Calculated properties

at 0 K, r2SCAN+rVV10 predicts that Ba2CaBr6 [P-62m] has a largest component of the clamped Pockels tensor of 0.37 pm/V, a clamped Pockels figure of merit n³r maximised over direction of 2.7 pm/V and a maximum clamped EO figure of merit n³r/ε$_{r}$ (ε$_{r}$ in the field direction) of 0.24 pm/V.

at 0 K, r2SCAN+rVV10 predicts that K$_{2}$O$_{3}$Pb$_{2}$ [I2$_{1}$3, no. 199] has a largest component of the clamped Pockels tensor of 0.50 pm/V, a clamped Pockels figure of merit n³r maximised over direction of 5.3 pm/V and a maximum clamped EO figure of merit n³r/ε$_{r}$ (ε$_{r}$ in the field direction) of 0.55 pm/V.

at 0 K, r2SCAN+rVV10 predicts that As$_{4}$Na$_{7}$Ta [Pmn2$_{1}$, no. 31] has a largest component of the clamped Pockels tensor of 4.37 pm/V, a clamped Pockels figure of merit n³r maximised over direction of 73.5 pm/V and a maximum clamped EO figure of merit n³r/ε$_{r}$ (ε$_{r}$ in the field direction) of 5.57 pm/V.

at 0 K, r2SCAN gives B$_{2}$S$_{2}$Se$_{2}$Sr [Cc, no. 9] a largest component of the clamped Pockels tensor of 5.37 pm/V, a clamped Pockels figure of merit n³r maximised over direction of 59.3 pm/V and a maximum clamped EO figure of merit n³r/ε$_{r}$ (ε$_{r}$ in the field direction) of 5.73 pm/V.